- InSb3STe5 in No. 8, two-dimensional crystal, 1 ML: HSE06+D3 cleavage energy 0.3 J/m2
- CrCoGe in No. 194, Si-for-Ge substitution, 1 of 12 replaced: PBEsol+DMFT largest lasting moment of a d shell in the paramagnet 2.899 μB, largest instantaneous moment of a d shell 3.286 μB
- Ta3WRu2 in No. 74: r²SCAN+D3(BJ)-ATM volume 16 Å³/atom
- PbSnS2 in R-3m, Cu substituting for Sn, 25% Cu: PBEsol+U theoretical gap between filled and empty levels 0.000 eV
- (101)-oriented Pt4Pd5Ge4 surface in No. 87, t_film = 3.7 Å: HISS work function 4.8 eV
- CrRh7 in Fm-3m, neutral Rh-on-Cr antisite, 32-atom cell, Rh-rich: SevenNet-l3i5 (machine-learned potential) formation energy 0.1 eV
- pyrite-type stannic oxide: HSE06 theoretical widest gap near the Fermi level 2.590 eV, theoretical gap between filled and empty levels 2.590 eV [experimental value: SnO2 (P42/mnm): band gap 3.5 eV (approximate)]
- Ge7SbSSe6Te in P1, close pair: HSE06 (remark: doubtful: it includes the strain energy of another functional's geometry) interaction energy of the pair (negative for attraction) -0.529 eV
- molybdenum mononitride in No. 156, Zr-for-Mo substitution, 1 of 18 replaced: HSE06 density of states within about 0.4 eV of the Fermi level 0.434 states/eV per atom
- Fe4IrAl5 in P4/mmm, (110) surface, 8.2 Å film: HISS theoretical band gap 0.0 eV
- (11-20)-oriented Pb2SeTe surface in No. 160, t_film = 8.7 Å: r²SCAN surface energy 0.3 J/m2
- (010)-oriented Ge2STe surface in No. 11, t_film = 4.0 Å: PBEsol electron affinity 4.2 eV
- InGa3B4As6Sb2 in No. 1: r²SCAN density 5.576 g/cm³, mean distance to the nearest neighbour 2.219 Å, lattice constant a 6.592 Å, lattice constant b 7.537 Å, lattice constant c 7.705 Å, mean distance from In to its 4 nearest neighbours 2.576 Å
- (11-20)-oriented V4N2PAs surface in No. 187, t_film = 7.5 Å: PBEsol work function 4.5 eV
- Mg4Rh7As6 in No. 229, Mn-for-Mg substitution, 1 of 8 replaced: HSE06 density of states within about 0.4 eV of the Fermi level 0.258 states/eV per atom, spin polarisation near the Fermi level -0.68 %, net spin moment of the cell 4.468 μB, largest spin moment on one atom 4.548 μB
- PtNi4Cu4 in I4/mmm, (110) surface, 10.7 Å film: r²SCAN density of states within about 0.2 eV of the Fermi level 1.199 states/eV per atom
- Mg3RhZn8 in R3m: r²SCAN lattice constant a 5.035 Å, lattice constant c 24.65 Å
- HfWSi in Pnma, Sn substituting for Si, 1 in 8: N12 density of states within about 0.4 eV of the Fermi level 0.422 states/eV per atom
- Ti2NAs in No. 194, Pb-for-Ti substitution, 1 of 16 replaced: HSE12s density of states within about 0.4 eV of the Fermi level 0.323 states/eV per atom
- potassium bisulfide in No. 160, Na-for-K substitution, 1 of 12 replaced: MS0 (remark: doubtful: it includes the strain energy of another functional's geometry) substitution energy 0.5 eV
- LaSc2Al3 in No. 123: PBEsol volume 21 Å³/atom
- Cu3AsTe4 in No. 31, Pb-for-As substitution, 1 of 4 replaced: r²SCAN substitution energy -0.6 eV
- Ag3CuIn4Te8 in No. 81, Bi-for-Te substitution (next to 1 Ag, 1 Cu and 2 In), 1 of 16 replaced: PET-OMat-S (machine-learned potential) substitution energy 1.1 eV
- TaPt2Se2S3Te in No. 8: r²SCAN+D3(BJ) volume 21 Å³/atom